First-principles data

formula & symmetry & system & method & remark & result \\
\hline
BiGaAsSb & R3m, rhombohedral & - & DFT-LDA & doubtful & avg. Fermi velocity vF 11.17 10⁵ m/s \\
ordered TiGe0.5Si0.5 & P4/mmm, tetragonal & at 8 GPa & GGA-PBE & doubtful & avg. Fermi velocity vF 3.818 10⁵ m/s \\
CuInAg & I4mm, tetragonal & on the lattice of CuInSn & rev-vdW-DF2 & doubtful & avg. Fermi velocity vF 10.72 10⁵ m/s \\
TiVMnFe & P4mm & at 2.5 GPa & WC & - & avg. Fermi velocity vF 3.645 10⁵ m/s \\
RhAl & Pm-3m, cubic & on the lattice of RhIn & PBEsol+SOC & doubtful & avg. Fermi velocity vF 3.670 10⁵ m/s \\
Se & Pmma, orthorhombic & - & r²SCAN+D4 & doubtful & avg. Fermi velocity vF 11.83 10⁵ m/s \\
HfN & P6_3/mmc, hexagonal & +3.6% uniaxial strain along [0001], other dimensions held & PW91 & doubtful & avg. Fermi velocity vF 5.021 10⁵ m/s \\
Y2RhZn & P4/mmm, tetragonal & -3% biaxial strain in the (001) plane & GGA-PBEsol & doubtful & avg. Fermi velocity vF 3.448 10⁵ m/s \\
CdPbBi2 & P-4m2, tetragonal & - & GGA-PBEsol & - & avg. Fermi velocity vF 6.235 10⁵ m/s \\
AgCo & P-6m2, hexagonal & on the lattice of RhCo & GGA-PBEsol & - & avg. Fermi velocity vF 2.892 10⁵ m/s; highest spin moment of any atom 1.623 μ_B \\
L12 Ni3Fe & - & - & GGA-PBE & doubtful & avg. Fermi velocity vF 3.441 10⁵ m/s \\
Ni3Si & Pm-3m & +1% biaxial strain in the (001) plane & WC & - & avg. Fermi velocity vF 1.682 10⁵ m/s \\
Hg3Sn & C2/m, monoclinic & - & WC & - & avg. Fermi velocity vF 10.64 10⁵ m/s \\
AgAl & R-3m, rhombohedral & - & LAK & doubtful & avg. Fermi velocity vF 10.04 10⁵ m/s \\
Pb3Sn & P-4m2, tetragonal & - & DFT-LDA & doubtful & avg. Fermi velocity vF 6.764 10⁵ m/s \\
TiN & - & - & GGA-PBEsol & doubtful & avg. Fermi velocity vF 7.327 10⁵ m/s \\